Computed values

We ran WC on K2LiSb (Cmcm) and found that its harmonic average of the effective mass of holes over crystal directions is 1.508 m_0. We ran PBEsol on In3Al2As5 (Cm) and found that its harmonic average of the effective mass of holes over crystal directions is 0.081 m_0.